DFT results

When ScWP₂ in P1̄ is calculated with r2SCAN+rVV10, the net magnetic moment is 0.00 μB/atom. When Al3B in R-3m is calculated with r2SCAN, the net magnetic moment is 0.00 μB/atom. When AuSbF₂ in Cmcm is calculated with r2SCAN, the net magnetic moment is 0.00 μB/atom. When AgFe₄F₁₄ in Pnnm is calculated with r2SCAN+U, the net magnetic moment is 0.00 μB/atom. We ran r2SCAN on FeRuAl₂ in P4/mmm and found that its net magnetic moment is 0.00 μB/atom. When Ac2Mo2O7 in I41/a is calculated with r2SCAN+U, the net magnetic moment is 0.36 μB/atom. When Ni₃Ga₂As in Pnma is calculated with r2SCAN, the net magnetic moment is 0.00 μB/atom. We ran r2SCAN on Ca₂Cu₂Te₃ in P3̄m1 and found that its net magnetic moment is 0.00 μB/atom. When Ge₃SiO₈ in Cmmm is calculated with HSEsol, the net magnetic moment is 0.00 μB/atom. When TiMo₆Mn in R3̄m is calculated with r2SCAN, the net magnetic moment is 0.21 μB/atom. When Fe₂IrBe in Imma is calculated with revTPSS, the net magnetic moment is 1.22 μB/atom. When PdAgGa₂ in P3̄m1 is calculated with r2SCAN, the net magnetic moment is 0.00 μB/atom. When BaCaSn2Sb4 in Cm is calculated with r2SCAN, the net magnetic moment is 0.00 μB/atom. When MoFe₂Ga₄ in I4/mmm is calculated with r2SCAN, the net magnetic moment is 0.77 μB/atom. When AgAu₂BiO in P1 is calculated with r2SCAN+rVV10, the net magnetic moment is 0.00 μB/atom. We ran r2SCAN on Nb₁₃B₂N₅ in P3 and found that its net magnetic moment is 0.00 μB/atom. When Sn₂GeO₆ in P3̄1m is calculated with r2SCAN+rVV10, the net magnetic moment is 0.00 μB/atom. We ran r2SCAN on Ag₄TeO₅ in I4/m and found that its net magnetic moment is 0.00 μB/atom. When Y2PtSe5 in Pbam is calculated with r2SCAN+rVV10, the net magnetic moment is 0.00 μB/atom. When Th₃Ni₃Bi₄ in I4̄3d is calculated with HSEsol, the net magnetic moment is 0.00 μB/atom. We ran r2SCAN+rVV10 on Si₂S₅ in P2/c and found that its net magnetic moment is 0.00 μB/atom. When LaAgSb₂O₅ in Pc is calculated with r2SCAN+rVV10, the net magnetic moment is 0.00 μB/atom. We ran r2SCAN+U on LaMo₂O₆ in P2₁ and found that its net magnetic moment is 0.00 μB/atom. When YNi₂Pd₄ in Cmmm is calculated with PBEsol (remark: the magnetic order is undecided), the net magnetic moment is 0.23 μB/atom. We ran r2SCAN on MgTi₃O₄N₂ in P1 and found that its net magnetic moment is 0.00 μB/atom. When MgCoSe₃ in C2/m is calculated with r2SCAN+rVV10, the net magnetic moment is 0.00 μB/atom. We ran r2SCAN+rVV10 on GeS₂ in Pca2₁ and found that its net magnetic moment is 0.00 μB/atom. When BaLa5Ga3 in Amm2 is calculated with r2SCAN, the net magnetic moment is 0.22 μB/atom. When CdSb₄S₄ in P3̄m1 is calculated with r2SCAN+D4, the net magnetic moment is 0.00 μB/atom. When Co₂BeB in P6̄m2 is calculated with r2SCAN, the net magnetic moment is 0.41 μB/atom. We ran r2SCAN+U on V₂MoO₅ in C2/c (remark: the magnetic order is undecided) and found that its net magnetic moment is 0.35 μB/atom. We ran r2SCAN on MgCdO₂ in I4₁/amd and found that its net magnetic moment is 0.00 μB/atom.